With PBE, we obtain for ZrNi4As2 (No. 136) an a of 7.080 Å and a unit-cell edge length c of 3.752 Å. With PBEsol, we obtain for SiGe (No. 44) (-0.5% (010) biaxial strain) an a of 3.902 Å, a b of 3.934 Å, a unit-cell edge length c of 27.49 Å, a D_calc of 3.964 g/cm^3, a mean distance to the closest neighbouring atom of 2.384 Å and a minimum distance from Si to its nearest neighbors of 2.357 Å.